| formula | system | functional | remark | energy of the substitutional Co above the most stable state of Co there [eV] | energy of the pair of substitutional Co and a vacancy on Ru sites above the most stable state of Co there [eV] | energy of the Co interstitial or interstitialcy above the most stable state of Co there [eV] |
|---|---|---|---|---|---|---|
| Co diffusion along the coincidence interface of Ru(0001) with β-Si3N4(0001) | matched at 25:3 surface cells, rotated by 30°, Si3N4 strained by 2.6% and 2.6% | RPBE | the same calculation in r2SCAN missed its lab check; an idealized interface | 0.00 | 1.07 | 1.38 |
| grain-boundary diffusion of Co along the (10-12)[1-210] symmetric tilt boundary of hcp Ru | - | r²SCAN | this method missed its lab check | 0.00 | 1.43 | 3.14 |